Compound, Symmetry, Case, Functional, Remark, Ionization energy [eV]
Hg2SeTe, I-42d, "(110) surface, 4.5 Å film", DFT-LDA, -, 5.40
HfSn₂Se₆, R3̄, "two-dimensional crystal, 2 layers thick", r2SCAN+D3(BJ), -, 6.42
ordered Zr₀.₅Ti₀.₅I₂, -, "neutral zirconium monovacancy in a sheet, 36-atom host supercell", DFT (PBEsol), -, 4.20
SrThBr₆, Pmma, "two-dimensional crystal, 1L", HLE17, -, 8.24
SrHI, -, two-dimensional crystal, N12, -, 6.19
(1 1 0)-oriented CaBiO₂I surface, Cmcm, 20.9 Å thick, r2SCAN+rVV10, -, 5.43
Pb2Sn2S3Te, P-1, "(100) surface, 13.8 Å film", HISS, "doubtful: the cells may differ in a second way, such as a distortion that only some of them made, so their differences needn't come from the stated change", 5.47
(112̄0)-oriented YAgS₂ surface, P3m1, 6.0 Å thick, r2SCAN+D3(BJ)-ATM, -, 5.20
ilmenite-type ZnSnO3, R-3, "(11-20) surface, 8.0 Å film", DFT-LDA, -, 7.35
(0 1 0)-oriented AgHg₂InS₄ surface, Cm, 8.2 Å thick, HSE06 hybrid DFT, -, 6.21
Al2O3, P21/c, "(010) surface, 18.0 Å film", r2SCAN meta-GGA, -, 7.59
NiTa₂F₁₂, P1̄, "two-dimensional crystal, 2 layers thick", r2SCAN+rVV10, -, 8.53
(1 0 0)-oriented ordered PbS₀.₅Se₀.₅ surface, P4/nmm, 13.0 Å thick, r2SCAN+SOC, -, 4.70
(101̄0)-oriented Cs₂LiCrBr₆ surface, P3̄m1, 6.4 Å thick, HSE06 hybrid DFT, -, 6.30
B5P2AsSb2, Imm2, "(010) surface, 6.8 Å film", r2SCAN+SOC, -, 4.94
Rb2NiCl5, I4mm, "(100) surface, 10.5 Å film", r2SCAN meta-GGA, -, 6.83
CaPS₃, C2/m, "two-dimensional crystal, 2 layers thick", rev-vdW-DF2, -, 6.97
(0 0 1)-oriented CaCoF₄ surface, I4₁/a, 10.9 Å thick, DFT (PBEsol), -, 5.17
(112̄0)-oriented ordered Mg₀.₈Cd₀.₂Te surface, R3m, 4.6 Å thick, HLE16, -, 7.11
(1 1 0)-oriented TiRhAs surface, F4̄3m, 10.3 Å thick, DFT (PBEsol), -, 4.18
(1 1 0)-oriented zinc-blende ZnPo surface, -, 20.0 Å thick, optB86b-vdW, -, 4.80
(1 1 0)-oriented Ga₂PBi surface, I4̄2d, 4.2 Å thick, HSE06 hybrid DFT, -, 5.26
(112̄0)-oriented Ba₄N₂HBr surface, R3̄m, 8.0 Å thick, HISS, -, 2.69
(112̄0)-oriented YCuSi surface, P6₃/mmc, 4.1 Å thick, DFT-LDA, -, 4.05